Simulation summary

Task: estimate the r2SCAN result for monoclinic S3Sc6Se2Te in No. 12.
Answer: elastic constant (C46) -13.8 GPa

Q: What does r2SCAN+rVV10 give for monoclinic Cl4MgRbTl in No. 11?
A: The mean Bader charge (Rb) is 0.88 e, the mean Bader charge (Tl) is 0.75 e, the mean Bader charge (Mg) is 1.71 e and the mean Bader charge (Cl) is -0.83 e.